DFT results

amorphous 2:1:3 indium-gallium-zinc oxide, In atom (bonded to 6 O; to 5 O without the defect; 3.64 Å from the defect) at interstitial H (charge -1; as a hydroxyl; nearest metals Zn at 2.5 Å, Ga at 2.7 Å, Zn at 2.7 Å, In at 2.9 Å and In at 2.9 Å) by r²SCAN (remark: such values missed their lab check, which had only other elements; a learned potential made the glass; it may ionize in a larger cell; metals trap two of the electrons, and in HSE06 such forms are almost never as stable as charge +1; includes a lasting rearrangement of the glass) -> ¹¹⁵In NMR quadrupolar coupling parameter C_Q -171 MHz, electric field gradient asymmetry parameter 0.71